When SiClCH3* → CH3* + SiCl* on the Ni/Si-terminated NiSi(010) surface (b < a < c) is calculated with rev-vdW-DF2 (remark: not checked against measurements), the reaction energy (each species adsorbed separately) is -0.26 eV.
When CH3OH* → CH2OH* + H* on Rh(211) precovered with 1.7 hfac nm⁻² (1.78 nm² cell, hfac: hexafluoroacetylacetonate) is calculated with RPBE//rev-vdW-DF2 (remark: not checked against measurements; the layer has a lower arrangement that the search missed; the search may have missed a lower arrangement of the layer), the reaction energy (each species adsorbed separately) is 0.03 eV.
We ran rev-vdW-DF2//r²SCAN+rVV10 on the reaction GeH3* + H* → GeH2* + H2(g) (elimination from an adsorbed fragment; the group's H leaves with the other site's H) at two bonded surface atoms (Ge-GeH3 and Ge-H) on Ge(110) surface with its remaining dangling bonds terminated by H (1.36 nm² supercell) (remark: not checked against measurements; other bonds change too) and found that its reaction energy (to the separated products) is 1.05 eV, its reaction energy (to the adsorbed products, before desorption) is 1.00 eV and its desorption energy of the gaseous product is 0.05 eV.
We ran optB88-vdW//rev-vdW-DF2 on the reaction Al(CH3O)I* → Al(CH3O)* + I* on Al-terminated D023-ZrAl3(110) (remark: this method puts whole depositions too far uphill) and found that its reaction energy (each species adsorbed separately) is 0.38 eV.
When the reaction CHCCHC* → 2 CHC* on Ir(100) is calculated with RPBE//rev-vdW-DF2 (remark: not checked against measurements), the reaction energy (each species adsorbed separately) is -0.25 eV.
We ran rev-vdW-DF2 on r²SCAN+rVV10 geometries on the reaction Si-Si + H2 → Si-H + H-Si of one molecule with one Si-Si bond in Si-rich a-SiN:H with 13 at.% H (Si52N56H16 model) (avg. over 3 typical bond sites) (remark: the same calculation in r2SCAN+rVV10 missed its lab check on reaction energies; the glass is a bond-switching model) and found that its reaction energy (from the free gas and the empty glass, negative if favourable) is 0.36 eV.
We ran r²SCAN+rVV10//rev-vdW-DF2 on splitting of CHCCHCHCO* into co-products CHCHCCH* and CO* on the (111) face of platinum (remark: not checked against measurements) and found that its reaction energy (each species adsorbed separately) is -0.59 eV.
We ran rev-vdW-DF2 on the elementary step N2O* → N2* + O* on O-covered Ru(0001) with 9.8 preadsorbed O atoms per nm² (supercell area of 1.02 nm²) (remark: not checked against measurements) and found that its reaction energy (each species adsorbed separately) is -2.23 eV.
We ran HSE06-D3(BJ)//r²SCAN+rVV10 on the etch step HF(g) → F (on 1 Zr) + H (on 1 O) (HF splitting its H-F bond, starting over Zr and O) on fluorinated monoclinic ZrO2(001), with 7.5 bridging F per nm² (cell area 1.07 nm²) (remark: not checked against measurements) and found that its reaction energy (from the separated reactants to the product) is -1.41 eV.
We ran HSE06-D3(BJ)//r²SCAN+rVV10 with a CCSD(T) cluster correction on the reaction Ge2H5* + H* → GeH2* + GeH4(g) (elimination from an adsorbed fragment; the group's GeH3 leaves with the other site's H, and its Ge atom bonds to that site) at the two atoms of one dimer (Si-Ge2H5 and Si-H) on otherwise hydrogen-terminated Si(001)-2×1 surface (cell area 2.36 nm²) (remark: not checked against measurements; other bonds change too) and found that its reaction energy (to the separated products) is 1.74 eV, its reaction energy (to the adsorbed products, before desorption) is 1.44 eV and its desorption energy of the gaseous product is 0.30 eV.
When the surface dissociation step Hf(NH2)I3* + * → Hf(NH)I3* + H* on Hf/N-terminated HfN(100) is calculated with optB88-vdW//rev-vdW-DF2 (remark: this method puts whole depositions too far uphill), the reaction energy (each species adsorbed separately) is -0.42 eV.
When SiBrI2* dissociation to SiBrI* and I* on Mo/Si-terminated t-MoSi2(110) is calculated with optB88-vdW//rev-vdW-DF2 (remark: not checked against measurements), the reaction energy (each species adsorbed separately) is -0.23 eV.
We ran rev-vdW-DF2 on the reaction SiH3CH3* → CH3* + SiH3* on Si-terminated IrSi(011) (axes b < a < c) precovered with 8.9 CH3 per nm² (supercell area of 1.57 nm²) (remark: not checked against measurements; the layer rearranges into a lower form than its reference; the layer has a lower arrangement that the search missed) and found that its reaction energy (each species adsorbed separately) is 0.21 eV.
We ran rev-vdW-DF2//r²SCAN+rVV10 on the reaction SiH3* + H* → SiH2* + H2(g) (elimination from an adsorbed fragment; the group's H leaves with the other site's H) at an atom of a step's edge and a top atom bonded to it (C-SiH3 and Si-H) on otherwise H-covered 4H-SiC(0001) with bilayer steps (2.62 nm² cell) (remark: not checked against measurements) and found that its reaction energy (to the separated products) is 1.74 eV, its reaction energy (to the adsorbed products, before desorption) is 1.70 eV and its desorption energy of the gaseous product is 0.04 eV.
We ran HSE06-D3(BJ)//r²SCAN+rVV10 on the etch step (*Cl)(*SH)2ZnCl → the surface without it + ZnCl2(g) (ZnCl2 leaving; once the site has reacted with 2 HCl) on adsorbate-free zinc-blende ZnS(110) surface (1.22 nm² supercell) (remark: not checked against measurements) and found that its reaction energy (to the separated products) is 1.32 eV.
We ran RPBE//r²SCAN+rVV10 on the reaction O-ZnEt* + H2O → O-Zn(OH)* + C2H6 (co-reactant's ligand exchange; following O-H* + ZnEt2 → O-ZnEt* + C2H6; the grafted Zn is bonded to one O and one OH of the surface) on hydroxylated rutile SnO2(110) with 4.7 on-top OH and 4.7 bridging OH per square nanometre (1.29 nm² supercell) (remark: not checked against measurements; other bonds change too; sensitive to the slab's thickness) and found that its reaction energy (from the separated reactants to the separated products) is -0.68 eV, its reaction energy (from the separated reactants to the adsorbed products, before desorption) is -0.55 eV and its desorption energy of the gaseous product is -0.13 eV.
When the ligand transfer F* + SiH4 → H* + SiH3F, which hands H to a top Li atom (originally bonded to 5 F) on LiF(100) (1.18 nm² supercell) is calculated with ωB97M-V//r²SCAN+rVV10 (remark: not checked against measurements; the product has a lower form), the reaction energy (from the separated reactants to the separated products) is 3.39 eV.
We ran RPBE//rev-vdW-DF2 on the elementary step Al(CH3)3* → Al(CH3)2* + CH3* on RuAl(110) with mixed Al/Ru termination (remark: this method puts whole depositions too far uphill) and found that its reaction energy (each species adsorbed separately) is -0.27 eV.
When the reaction AlH(CH3)2* → AlH(CH3)* + CH3* on Al-terminated θ-CuAl2(001) precovered with 2.2 hfac per nm² (1.83 nm² cell, hfac: hexafluoroacetylacetonate) is calculated with rev-vdW-DF2 (remark: this method puts whole depositions too far uphill; the layer rearranges into a lower form than its reference; the surface itself rearranges; the search may have missed a lower arrangement of the layer), the reaction energy (each species adsorbed separately) is -0.31 eV.
When the reaction Al(N(CH3)2)(acac)* → Al(acac)* + N(CH3)2* on Al/Cu-terminated η2-CuAl(001) (axes b < c < a) (acac: acetylacetonate) is calculated with optB88-vdW//rev-vdW-DF2 (remark: this method puts whole depositions too far uphill), the reaction energy (each species adsorbed separately) is 0.48 eV.
When the reaction O-H* + O-Sb(NMe2)2* → (O)2Sb(NMe2)* + HNMe2 (later ligand exchange; following O-H* + Sb(NMe2)3 → O-Sb(NMe2)2* + HNMe2; the grafted Sb is bonded to one O of the surface) on non-crystalline SiO2 with 4.1 surface OH per nm² (1.45 nm² supercell) is calculated with ωB97M-V//r²SCAN+rVV10 (remark: not checked against measurements; one patch of a glass that a learned potential made), the reaction energy (to the separated products, at the best site found) is 0.34 eV.
When the reaction Si-O + CH3OH → Si-OCH3 + H-O of one molecule with one Si-O bond in organosilicate glass (SiCOH) with CH3/Si = 1 (Si22C22O33H66 model) (avg. over 3 typical bond sites) is calculated with rev-vdW-DF2 on r²SCAN+rVV10 geometries (remark: the same calculation in r2SCAN+rVV10 missed its lab check on reaction energies; the glass is a bond-switching model), the reaction energy (from the free gas and the empty glass, negative if favourable) is 0.22 eV.
When the surface dissociation step SiH2I* + * → SiH2* + I* on Co/Si-terminated CoSi2(110) is calculated with optB88-vdW//rev-vdW-DF2 (remark: not checked against measurements), the reaction energy (each species adsorbed separately) is -0.16 eV.
When the reaction Si-O + H2 → Si-H + H-O of one molecule with one Si-O bond in amorphous-phase Zn2SiO4 (avg. over 3 typical bond sites) is calculated with rev-vdW-DF2 on r²SCAN+rVV10 geometries (remark: the same calculation in r2SCAN+rVV10 missed its lab check on reaction energies; a learned potential made the glass; the search is unsure in glasses with a metal; reducing the cations instead may be far more favourable; many such bonds gave no path; at some sites the attacked bond doesn't fully break), the reaction energy (from the free gas and the empty glass, negative if favourable) is 1.17 eV.
We ran r²SCAN+rVV10 on the reaction Se-Se + HF → Se-F + H-Se of one molecule with one Se-Se bond in amorphous-phase As2Se3 (representative site, Se–Se bond 2.37 Å, attacked Se bound to 1 Se and 1 As, leaving Se bound to 1 Se and 1 As at 90° to the bond) (remark: this method missed its lab check on reaction energies; a learned potential made the glass) and found that its reaction energy (from the free gas and the empty glass, negative if favourable) is 1.37 eV.
When the reaction MoO2Cl2 → MoO2Cl* + Cl* (dissociative adsorption) on Mo(110) with an ordered (2×1) O adlayer in triply coordinated sites at θ = 1/2 (1.12 nm² supercell) is calculated with rev-vdW-DF2//r²SCAN+rVV10 (remark: not checked against measurements; other bonds change too; the path was followed in a higher electronic state), the reaction energy (from the separated reactants to the product) is -2.14 eV.
We ran rev-vdW-DF2 on AlClI3* → AlI3* + Cl* on the Al-terminated NiAl(100) surface (remark: this method puts whole depositions too far uphill; an adsorbate has partly split) and found that its reaction energy (each species adsorbed separately) is 0.06 eV.
We ran r²SCAN+rVV10//rev-vdW-DF2 on I loss from SiI2* to give SiI* and I* on the Si-terminated (210) facet of HfSi (axis convention b < c < a) (remark: not checked against measurements) and found that its reaction energy (each species adsorbed separately) is -0.08 eV.
We ran PBE0-D3(BJ) on r²SCAN+rVV10 geometries on the reaction Si-C + HCl → Si-Cl + H-C of one molecule with one Si-C bond in hydrogenated amorphous silicon carbonitride (SiCN:H) with 21% H (modelled as Si46N32C26H28) (at one 1.96 Å bond picked for a low transition state and as typical, with the attacked Si bonded to 2 N and 2 C, and the leaving C to 1 H and 3 Si at angles of 106°, 114° and 120° to the bond) (remark: the same calculation in r2SCAN+rVV10 missed its lab check on reaction energies; the glass is a bond-switching model; this glass's gap and easiest reactions may be those of defects) and found that its reaction energy (from the free gas and the empty glass, negative if favourable) is -1.50 eV.
When CH3CHCH2* → CH3CHCH* + H* on the Al-terminated Ni2Al3(10-11) surface is calculated with rev-vdW-DF2 (remark: not checked against measurements), the reaction energy (each species adsorbed separately) is 0.39 eV.
We ran rev-vdW-DF2 on the reaction SiH2I2* → SiHI2* + H* on Ni-terminated δ-Ni2Si(100) (axes b < a < c) precovered with 5.7 I per nm² (1.05 nm² cell) (remark: not checked against measurements; an adsorbed state may be short-lived) and found that its reaction energy (each species adsorbed separately) is -0.40 eV.
We ran RPBE//rev-vdW-DF2 on the reaction AlH(CH3)2* → AlH(CH3)* + CH3* on Al-terminated γ-TiAl(110) precovered with 4.4 N(CH3)2 per nm² (supercell area of 1.37 nm²) (remark: this method puts whole depositions too far uphill; the layer rearranges into a higher form than its reference, and a lower one may exist; an adsorbed state may be short-lived) and found that its reaction energy (each species adsorbed separately) is -1.00 eV.